{"formula": "transition state of the gas-phase protolysis Ni(CH2CHCH2)Cp + N2H4 → Ni(NH2NH)Cp + CH3CHCH2", "case": "singlet path", "xc": "ωB97X-D3(BJ)", "magnitude of the imaginary wavenumber [cm^-1]": 1447, "overall charge on the first reactant's atoms by Hirshfeld (stockholder) partitioning [e]": -0.03}
{"formula": "addition WOF₄(g) + CH₃OH(g) → W(CH₃O)(OH)F₄(g)", "xc": "transition-state theory with Eckart tunneling on r2SCAN-D4//ωB97X-D3(BJ) (ωB97X-V for some structures)", "remark": "not checked against measurements; may be far slower at low pressure", "decadic logarithm of the reaction rate constant in cm³ per molecule per second at 100 °C in the high-pressure limit": -17.8, "decadic logarithm of the reaction rate constant in cm³ per molecule per second at 200 °C in the high-pressure limit": -17.1, "decadic logarithm of the reaction rate constant in cm³ per molecule per second at 300 °C in the high-pressure limit": -16.6, "decadic logarithm of the reaction rate constant in cm³ per molecule per second at 400 °C in the high-pressure limit": -16.2}
{"formula": "SiH on Ru(0001) with 11.8 preadsorbed F atoms per nm²", "case": "1.02 nm² cell", "xc": "RPBE//rev-vdW-DF2", "remark": "the same calculation in rev-vdW-DF2 missed its lab check on clean surfaces; an adsorbed state may be short-lived", "ΔEf [SiH₄(g)/H₂(g) reference] [eV]": 0.20, "ΔE_ads relative to the clean surface (positive = weaker adsorption) [eV]": 1.42}
{"formula": "amorphous Na2Si2O5", "case": "reaction Si-O + H2O → Si-OH + H-O of one molecule with one Si-O bond, at one 1.57 Å bond picked for a low transition state, with the attacked Si bonded to 4 O, and the leaving O to 1 Si and 3 Na at angles of 92°, 100° and 147° to the bond", "xc": "PBE0-D3(BJ) on r2SCAN+rVV10 geometries", "remark": "the same calculation in r2SCAN+rVV10 missed its lab check on reaction energies; a learned potential made the glass; other bonds change too; the search is unsure in glasses with a metal; the attacked bond doesn't fully break", "energy change on reaction, starting from the free gas and the gas-free glass (negative when favoured) [eV]": -0.76}
{"formula": "SiF₂ on Si(100)-(2×1) with each dimer atom capped by a single H", "case": "coverage 0.85 per nm², intact", "xc": "r2SCAN+rVV10", "remark": "at best metastable, as a reacted form is lower in r2SCAN+rVV10", "Bader charge on the adsorbate (net, positive for electron loss) [e]": -0.06, "vacuum level shift upon adsorption [eV]": 0.34}
{"formula": "dissociative electron attachment to gas-phase C₂F₅Br forming CF₃⁻ and CF₂Br", "case": "parent molecule: bromopentafluoroethane", "xc": "ωB97M-V//ωB97X-D3(BJ)", "remark": "not checked against measurements", "thermodynamic threshold energy at 0 K [eV]": 2.16}
{"formula": "Ru_Ir at the Σ3 (111)[11̄0] STGB in CsCl-type IrAl", "case": "substituting on the most compressed Ir site, one solute atom per 0.62 nm²", "xc": "r2SCAN", "remark": "not checked against measurements", "segregation energy from substitutional solution in the IrAl bulk (negative when the solute is bound) [eV]": 0.64}
{"formula": "N₂H₄ on Ir(111) with 13.6 preadsorbed F atoms per nm²", "case": "1.03 nm² cell", "xc": "RPBE//rev-vdW-DF2", "remark": "the same calculation in rev-vdW-DF2 missed its lab check on clean surfaces", "adsorption energy ΔE_ads (exothermic negative) [eV]": -3.10, "ΔE_ads relative to the clean surface (positive = weaker adsorption) [eV]": -2.36}
{"formula": "gas-phase dissociative electron attachment e⁻ + PbMe → Pb + CH3⁻", "xc": "PBE0-D3(BJ)//ωB97X-D3(BJ)", "remark": "not checked against measurements; an atom's spin-orbit lowering may be too small", "thermodynamic threshold energy at 0 K [eV]": 1.66}
{"formula": "SiBr₃CH₃* → SiBr₃* + CH₃* on Mo(110)", "xc": "RPBE//rev-vdW-DF2", "remark": "not checked against measurements", "ΔEr (each adsorbed species calculated separately) [eV]": -0.39}
{"formula": "adsorbed Cl atom on the bare (110) surface of IrO₂", "case": "coverage 0.83 per nm²", "xc": "vdW-DF2", "remark": "the same calculation in r2SCAN+rVV10 missed its lab check; the thin slab distorts", "adsorbate binding energy Eb (more negative = stronger binding) [eV]": -2.88, "adsorption energy referenced to half a gas-phase Cl₂ molecule [eV]": -1.74}
{"formula": "wurtzite ZnO", "sg": "P63mc", "case": "Li on Zn's site next to interstitial H, charge 0", "xc": "r2SCAN", "remark": "such values missed their lab check, which had only other elements", "Zn 2p BE(defective) − BE(pristine), initial state only, 3-atom mean for the lower-valued of 2 kinds of site at 3.2 Å from the defect centre [eV]": -0.14, "zinc 2p initial-state chemical shift in binding energy, referenced to the perfect lattice and averaged over the 3 atoms in the higher-valued of 2 distinct sets lying 3.2 Å from the centre of the defect [eV]": 0.27, "initial-state chemical shift of the Zn 2p binding energy with respect to the defect-free host, averaged over 3 atoms located 3.4 Å from the center of the defect [eV]": 0.00}
{"formula": "rutile SnO₂", "case": "magnesium atom occupying a tin lattice site, charge +1, spin 3/2, about Cs symmetry", "xc": "HSE06", "remark": "a lower, rearranged state exists; the ground state is unsure", "total spin population on the Mg atoms [electrons]": -0.01, "total spin population on the O atoms [electrons]": 3.06, "total spin population on the Sn atoms [electrons]": -0.04}
{"formula": "the second intermediate in the aqueous cleavage of the Si-O bond of Si(OH)3-OSi(OH)F2 (a cluster model of SiO2) by water (helped by H3PO4)", "case": "3 further explicit waters, etchant at 1 mol/L, associative path; at this point: adduct", "xc": "ωB97M-V/SMD//B3LYP-D4", "Si-O Wiberg bond order (bond to the leaving group)": 0.51, "q_IAO(central Si) [e]": 1.88, "net atomic charge of the leaving O from IAO population analysis [e]": -1.03}
{"formula": "a-Al₂O₃ slab with 7.2 surface OH per nm²", "case": "reaction O-H* + Mo(PhEt)2 → O-Mo(PhEt)(PhEt·H)* (Mo(PhEt)2 = bis(ethylbenzene)molybdenum) at a full inhibitor layer of bis(dimethylamino)dimethylsilane (bound by SiMe2(NMe2)2 + H* → SiC4H12N* + C2H7N; 1.8 per nm²), less one molecule per cell,, 1.11 nm² cell", "xc": "optB88-vdW//r2SCAN+rVV10", "remark": "not checked against measurements; an unconfirmed saddle; crowded by its periodic images; one patch of a glass that a learned potential made; the slab has a lower form", "reaction barrier from the adsorbed state [eV]": 1.63}
{"formula": "regular Si-O bond near the interface of HfO2/SiO2 on Si0.75Ge0.25(001) strained to Si", "case": "0.5 Å into the amorphous SiO2 from interface 1, the upper (001) face of Si0.75Ge0.25 against SiO2, total charge 0, reaction: Si-O + H2 → Si-H + H-O", "xc": "RPBE", "remark": "one path at one site in one model; may include a change elsewhere in the stack; the reactants have a lower arrangement; not checked against measurements", "Ea (forward) [eV]": 1.99, "ΔE = E_final − E_initial [eV]": 1.14}
{"formula": "Al₃Sc intermetallic", "sg": "Pm3̄m", "case": "freestanding (100) thin film (t = 1.02 nm), 5 atomic layers, both faces Al-terminated, with 6 Cl atoms/nm² adsorbed in an ordered layer on the top face", "xc": "RPBE on rescaled r2SCAN geometries", "DOS(EF) normalised by the number of atoms in the conductor [states/(eV atom)]": 0.333}
{"formula": "gas-phase ion-pair formation e⁻ + Si(NH2)(NMe2)3 → Si(NH2)(NMe2)2⁺ + NMe2⁻ + e⁻", "xc": "ωB97M-V//ωB97X-D3(BJ)", "remark": "not checked against measurements", "thermodynamic threshold energy at 0 K [eV]": 8.74}
{"formula": "pair of neutral Kr and Sr atoms in vacuum", "case": "lowest electronic state found, spin-unrestricted", "xc": "scalar-relativistic PBE0", "remark": "unlike r2SCAN's", "Nα − Nβ at R = 1.3 Å": 2}
{"formula": "VO⁺ formation from gas-phase VOBr (e⁻ + VOBr → VO⁺ + Br + 2e⁻)", "xc": "ωB97M-V//ωB97X-D3(BJ)", "remark": "not checked against measurements", "thermodynamic threshold energy at 0 K [eV]": 11.04}
{"formula": "amorphous Al2O3 on amorphous SiO2", "case": "O atom (bonded to 2 Si at 1.77 to 1.79 Å and 1 Al at 1.91 Å; 4.6 Å from the defect's centre; 0.4 Å into the amorphous Al2O3 from the interface) at an O vacancy (charge +2; 0.6 Å into the amorphous Al2O3 from the interface) in a stack", "xc": "HSE06 ΔSCF", "remark": "atoms' shifts narrowly missed their lab check; one small model of the interface", "O 1s chemical shift relative to the same atom in the absence of the defect [eV]": 3.10}
{"formula": "the aqueous cleavage of the Sc-O bond of Sc(OH)2(H2O)-OSc(OH)2(H2O) (a cluster model of Sc2O3) by F⁻", "case": "3 further explicit waters, etchant at 1 mol/L, a path on which the metal first binds the new group", "xc": "r2SCAN-D4/SMD//B3LYP-D4", "remark": "this method missed its lab check; the change with temperature is unreliable; the metal has fewer neighbors than in many solids, so may react far more easily than its film; the metal may hold too few waters; ωB97M-V's barriers on metals are below measured ones; forms with a further bridge, which can be much lower, were left out", "log10 k (Eyring, per bond, k in s⁻¹, 80 °C, 1 M etchant)": 6.8}
{"formula": "perovskite (SrTiO₃)_4 containing 1 substitutional Ba at Sr positions", "case": "(001) film at 0% biaxial strain, space group Pm, pseudocubic axes a ≤ b, single domain at 0 K and fixed strain", "xc": "LDA", "remark": "the same calculation in r2SCAN+rVV10 missed its lab check; a very soft mode makes the permittivity uncertain normal to the film; functionals disagree over twofold along one direction; for one orientation of the dopants; the cell is polar, so this may be a frozen ferroelectric's response; its symmetry isn't settled; omits the quantum motion that keeps real SrTiO3 non-polar", "smallest eigenvalue of the static dielectric tensor": 261, "principal static dielectric constant ε2 (ε1 ≤ ε2 ≤ ε3)": 490, "largest principal zero-frequency dielectric constant": 600}
{"formula": "gas-phase reaction RhCl(CO)2 → RhCl(CO) + CO", "xc": "a collision-limit estimate on PBE0-D3(BJ)", "remark": "not checked against measurements; spin-orbit coupling is treated only roughly", "upper bound on log10(k∞/s⁻¹) at 200 °C": -4.3, "upper bound on log10(k∞/s⁻¹) at 300 °C": -0.6, "upper bound on log10(k∞/s⁻¹) at 400 °C": 2.0}